The point defect v_Ni⁰ in NiRh2Ti [P4/mmm] (32-atom host supercell, chemical potentials taken from the elemental phases) was studied in DFT-PBEsol, where its defect formation energy equals 2.48 eV.
the AlGaCa6 (100) surface [I4/mmm] (film thickness 13.1 Å) was studied in HISS, where its work function equals 3.03 eV.
Within r2SCAN+rVV10, GeSi5 [P21/m] is found to have a volume of 20.4 Å³/atom.
Within HSE12s, the Ag5Au6Ge (010) surface [C2/m] (film thickness 13.0 Å) is found to have a work function of 4.45 eV.
the ZnCo4 (100) surface [I4/m] (film thickness 8.3 Å) was studied in DFT (r2SCAN), where its mean distance to the nearest neighbour equals 2.414 Å, its distance between the film's outermost nuclei equals 7.577 Å and its shortest distance between two atoms equals 2.350 Å.
Within DFT (r2SCAN), the point defect P_O (2-fold site) in indium vanadate-V (doped with 6.25% phosphorus) is found to have a calculated widest gap near the Fermi level of 0.758 eV and a calculated gap between filled and empty levels of 0.597 eV.
WMo3Zr4Si4 [C2/m] was studied in PET-MAD-S 1.6 (machine-learned potential), where its transverse speed of sound in a polycrystal equals 3.115 km/s and its elastic Debye temperature equals 401.9 K.
Within DFT (r2SCAN), In4CuPd [P4/mmm] is found to have a bulk modulus of 79 GPa.
the MoTa2Si2 (100) surface [P4/mbm] (film thickness 9.8 Å) was studied in HSE03, where its calculated band gap equals 0.00 eV.
In2PdHf6 [P-62m] was studied in DFT-PBEsol, where its density of states within about 0.4 eV of the Fermi level equals 0.958 states/eV per atom.
the Mn6V5Ge (010) surface [Cmmm] (film thickness 12.0 Å) was studied in BEEF-vdW (remark: doubtful), where its calculated band gap equals 0.00 eV.
Within rVV10, Mo4Se6TeS [P1] is found to have a calculated band gap of 0.00 eV.